Simulation summary

compound, space group, case, theory, result
Co2NiSi6, "P-3m1, no. 164", -3.6% biaxial strain in the (0001) plane, SevenNet-0 (machine-learned potential), lowest optical phonon at the zone centre (negative if imaginary) 86.58 cm⁻¹
CuCo2, "C2/m, no. 12", -, PBE, density of states within about 0.2 eV of the Fermi level 0.879 states/eV per atom; spin polarisation near the Fermi level -63.41 %; largest spin moment on one atom 1.615 μB
Bi2TeSe, "P3m1, no. 156", -, PBE+D3(BJ), elastic constant C44 34.24 GPa
CuAu-ordered InGaP2, "P-4m2, no. 115", +1% biaxial strain in the (001) plane, PBE, volume 23.8 Å³/atom